Simulation summary

Within PBEsol, Mg5HgSe5Te (space group P3m1, no. 156) is found to have a volume of 27.8 Å³ per atom.

WNbP2Br2 (space group P-6m2, no. 187) was studied in LDA, where its volume equals 18.2 Å³ per atom.